First-principles data

BaSrSbBr (space group R3m), in the BaSrSbI lattice by SevenNet-0 (machine-learned potential) -> G_Hill 5.68 GPa, Young's modulus (Voigt–Reuss–Hill average) 15.69 GPa, C11 42.01 GPa, C12 18.44 GPa, C13 13.47 GPa, C33 29.26 GPa
LiYI4 (space group P2/m) by r2SCAN+D3(BJ) -> a-axis lattice constant 7.371 Å, b 4.311 Å, unit cell dimension c 7.385 Å, mass per unit volume 4.507 g/cc, average nearest-neighbor distance ⟨d_NN⟩ 3.002 Å
Sn3TiS4Se4 (space group P2/m) by rev-vdW-DF2 -> formation enthalpy -0.6 eV/atom
Ca4RhGa3 (space group Pmm2) by DFT (r2SCAN) -> density of electronic states g(E) within roughly 0.2 eV on either side of the Fermi level 0.548 states/eV per atom